At the r2SCAN+rVV10 level, Au₂BiSb₃ in R3̄ shows a gold 5d density of states at the Fermi energy per eV per gold atom of 0.14, a bismuth 6s density of states at the Fermi energy per eV per bismuth atom of 0.037, a bismuth 6p density of states at the Fermi energy per eV per bismuth atom of 0.42, an antimony 5s density of states at the Fermi energy per eV per antimony atom of 0.060 and an antimony 5p density of states at the Fermi energy per eV per antimony atom of 0.43.

According to r2SCAN+rVV10 shifted to the HSE06 gap, ISrTeTl in R3m has a long-wavelength limit of the optical refractive index n∞ of 2.37, a clamped-ion dielectric permittivity ε(∞) of 5.61, a real refractive index (589 nm) of 2.56, a long-wavelength Δn of 0.017, a birefringence at 589 nm of 0.014 and an Abbe no. of 9.1.